Formula  Space group  Theory  Result
CaPd2Ga2 intermetallic  I4/mmm  PBEsol  rigidity modulus 29 GPa; Young's modulus E 79 GPa
ordered K0.25Na0.75GaTe2  Cc  HSE06  theoretical energy gap 1.82 eV